Computed values

When Si<sub>2</sub>CGe [Cm] is calculated with DFT-PBEsol, the distance from carbon to the closest atom in its first coordination shell is 1.904 Å and the longest C–X distance (X = first-shell neighbor) is 1.992 Å. We ran DFT-PBEsol on Hf<sub>3</sub>Zr<sub>3</sub>SiC<sub>2</sub>N<sub>3</sub> [Cm] and found that its distance from carbon to the closest atom in its first coordination shell is 2.293 Å and its longest C–X distance (X = first-shell neighbor) is 2.378 Å. When Hf2Ti3B2C3 [Cm] is calculated with DFT-PBE, the distance from carbon to the closest atom in its first coordination shell is 2.134 Å and the longest C–X distance (X = first-shell neighbor) is 2.337 Å. When Nb2Mo2CN3 [P2/m] is calculated with DFT-PBE, the distance from carbon to the closest atom in its first coordination shell is 2.168 Å and the longest C–X distance (X = first-shell neighbor) is 2.204 Å. We ran DFT-PBEsol on K<sub>2</sub>BiCPO<sub>7</sub> [P2<sub>1</sub>/m] and found that its distance from carbon to the closest atom in its first coordination shell is 1.249 Å and its longest C–X distance (X = first-shell neighbor) is 1.324 Å. We ran DFT-PBEsol on ZrTa2Mo3C6 [P2/m] and found that its distance from carbon to the closest atom in its first coordination shell is 2.157 Å and its longest C–X distance (X = first-shell neighbor) is 2.278 Å. We ran DFT-PBEsol on Nb<sub>3</sub>VC<sub>2</sub>N<sub>2</sub> [Cm] and found that its distance from carbon to the closest atom in its first coordination shell is 2.126 Å and its longest C–X distance (X = first-shell neighbor) is 2.307 Å. We ran DFT-PBE on TiSiC2 [Cm] and found that its distance from carbon to the closest atom in its first coordination shell is 1.862 Å and its longest C–X distance (X = first-shell neighbor) is 2.081 Å.